DFT results

La5Re2O12 (C2/m)
functional: r²SCAN
density of states effective mass for electrons: 5.5 m₀
effective density of states in the conduction band at 300 K: 3.2e+20 cm^-3
CB1–CB2 separation within the CBM spin channel: 0.54 eV
effective mass (holes): 6.0 m₀
valence band DOS mass: 6.9 m₀
VB effective density of states at 300 K: 4.5e+20 cm^-3

Ga2Si2O7 (C2/m)
functional: r²SCAN
effective mass of electrons: 0.41 m₀